Computed values

r2SCAN meta-GGA predicts that silicon-doped diamond (Fd-3m, 1.56% of C sites substituted, 2.8×10²¹ cm⁻³) (neutral impurities periodically arranged on sites of -43m symmetry, cell dimensions from r2SCAN for the undoped crystal) (remark: not checked against measurements) has a mean Si nearest-neighbour bond length of 1.717 Å, an off-centre displacement of silicon of 0.00 Å and an average nearest-neighbor distance of the replaced atom in the undoped crystal of 1.541 Å.